DFT results

With r2SCAN+U, we obtain for Pr3Mn2Sb3O14 in R-3m an effective density of states in the valence band at 300 K of 8.1e+20 cm⁻³, an energy offset ΔE to the next same-spin valence band of 0.00 eV and an energy distance to the opposite-spin VBM of 0.63 eV.

Calculations on Sc12PdIn3 in P4/mmm with r²SCAN yield an average Bader charge of Sc of 0.90 e, an average Bader charge of Pd of -2.96 e and an average Bader charge of In of -2.42 e.

With r²SCAN, we obtain for Th2Zn17-type Sm2Fe15Al2 in R-3m a shortest Fe–Fe distance of 2.47 angstrom, a shortest Al–Al distance of 2.59 angstrom and a first-neighbor distance r(Sm–Al) of 3.07 angstrom.

Calculations on LaRh2PdGa4 intermetallic in R-3m, #166 with r²SCAN yield an EFG tensor eigenvalue Vzz for La of 5.17 ×10²¹ V/m², an EFG asymmetry parameter η at the La site of 0.00, a modulus of the lanthanum nuclear quadrupole coupling e²Qq/h of 25.8 MHz and a frequency of the uppermost La NQR line of 5.52 MHz.

With r2SCAN+rVV10, we obtain for Sr4GeS5 in I4, #79 an in-plane (ab) hole effective mass of 8.8 m_0 and a mh* (∥ c) of 0.77 m_0.

With r²SCAN, we obtain for ScPd5P (scandium palladium phosphide) in P4/mmm, #123 a modulus of rigidity of 60.9 GPa, a Young's modulus of elasticity of 163 GPa, a Poisson's ratio of 0.34, a density of 9.40 g/cc, an incompressibility K of 171 GPa and an elastic anisotropy index Aᵁ of 0.47.

With r²SCAN, we obtain for BaEu2PdO5 (barium europium palladium oxide) in P4/mbm, #127 a Ba 5p electron count per atom (filled states) of 5.9, a DOS-weighted average of E − E_VBM over occupied Ba 5p states of -11.62 eV, a Eu 5d electron count per atom (filled states) of 1.2, a DOS-weighted average of E − E_VBM over occupied Eu 5d states of -3.05 eV, a Eu 4f electron count per atom (filled states) of 6.3 and a DOS-weighted average of E − E_VBM over occupied Eu 4f states of -1.07 eV.

With r²SCAN, we obtain for CaLaPd2Ge4 (calcium lanthanum palladium germanide) in Amm2, #38 an average Bader volume per Ca atom of 14.5 Å3, an average Bader volume per La atom of 22.4 Å3, an average Bader volume per Pd atom of 21.1 Å3 and an average Bader volume per Ge atom of 21.8 Å3.

With r2SCAN + SOC, we obtain for Rb2SnTe2S in P-1, #2 a spin splitting of the valence band of 0.00 meV, an α (VB spin splitting) of 0.00 eV Å, a CB spin splitting of 0.00 meV and a k-linear conduction-band spin-splitting coefficient of 0.00 eV Å.

Calculations on body-centered cubic Pd with r²SCAN yield an interband imaginary permittivity ε″ at 3 eV of 9.4 and an interband imaginary permittivity ε″ at 5 eV of 4.9.

Calculations on Ba10LaBi9O30 (barium lanthanum bismuth oxide) in P-1, #2 with HSE06 yield a calculated band gap with SOC of 1.09 eV.

With r²SCAN, we obtain for Ca6AsP2N in P21/c an electron effective mass at 6° from the normal to the ab plane of 0.63 m_0 and an effective electron mass m*e (⊥ to that direction) of 0.44 m_0.

Calculations on MnPuCl6 (manganese plutonium chloride) in C2/m, #12 with HSE06 yield a calculated band-gap energy of 1.81 eV.

With HSE06, we obtain for ErPd3S4 (erbium palladium sulfide) in Pm-3n, #223 (remark: 4f levels left out) a calculated band-gap energy of 0.00 eV.

Calculations on In3Al13S21 (indium aluminum sulfide) in Cm, #8 with r²SCAN yield a 11 component of the elastic stiffness tensor in Voigt notation of 57.6 GPa, a 12 component of the elastic stiffness tensor in Voigt notation of 18.4 GPa, a 13 component of the elastic stiffness tensor in Voigt notation of 9.4 GPa, a 22 component of the elastic stiffness tensor in Voigt notation of 52.2 GPa, a 23 component of the elastic stiffness tensor in Voigt notation of 9.7 GPa and a 33 component of the elastic stiffness tensor in Voigt notation of 67.2 GPa.

With r2SCAN+rVV10, we obtain for NaCd2ScCl8 (sodium cadmium scandium chloride) in P2/m, #10 a density of states effective mass for electrons of 1.4 m_0, a Nc at 300 K of 4.1e+19 cm⁻³, an energy of the next conduction band above the lowest one of 0.15 eV, an effective mass (holes) of 4.9 m_0, a m*_DOS,h of 7.1 m_0 and an effective density of states in the valence band at 300 K of 4.8e+20 cm⁻³.

With r²SCAN, we obtain for MgIn6Bi intermetallic in C2/m, #12 an E_form of 0.01 eV/atom.

With r²SCAN, we obtain for Rh7Te in Fm-3m a density of states at the Fermi energy including spin-orbit interaction of 0.96 per eV per atom.

With r²SCAN, we obtain for Y2CrO6 (yttrium chromium oxide) in C2/c, #15 a modulus of rigidity of 36.9 GPa, a Young's modulus of elasticity of 101 GPa, a Poisson's ratio of 0.37, a density of 4.90 g/cc, an incompressibility K of 126 GPa and an elastic anisotropy index Aᵁ of 2.5.

Calculations on LaRu2Ga2 intermetallic in I4/mmm, #139 with r²SCAN yield a ħω_p (intraband, unscreened) of 3.62 eV, a smallest eigenvalue of the unscreened plasma frequency tensor of 3.30 eV, a lowest plasmon frequency of 13.66 eV, a solar absorptance of an opaque sample of 45 %, a luminous transmittance of a 10 nm thick film of 26 % and a width of the energy range where the principal components of Re ε differ in sign of 0.00 eV.

Calculations on ZrNiBC in P4/nmm, #129 with r²SCAN yield a L* value of 75, a colour parameter a* of 2, a b* (CIELAB color) of 1 and a CIE 1976 a,b chroma of 3.

With r²SCAN, we obtain for YPd4Ag in F-43m an interband imaginary permittivity ε″ at 3 eV of 9.8 and an interband imaginary permittivity ε″ at 5 eV of 7.8.

Calculations on Ca3LaMn2Ir2O12 in P1 with r2SCAN+U yield a bare plasma frequency ωpl of 0.88 eV, a Fermi-surface rms average of vF of 1.23 ×10⁵ m/s, a product of electrical resistivity ρ and carrier mean free path λ of 84.2 ×10⁻¹⁶ Ω m², a lowest plasma frequency ωp of 0.65 eV, a maximum Drude plasma frequency of 1.06 eV and a ρ0λ along the best axis of 62.3 ×10⁻¹⁶ Ω m².

Calculations on Hf4CoPd intermetallic in P4/mcc, #124 with r²SCAN yield an average Bader charge of Hf of 0.89 e, an average Bader charge of Co of -1.99 e and an average Bader charge of Pd of -1.59 e.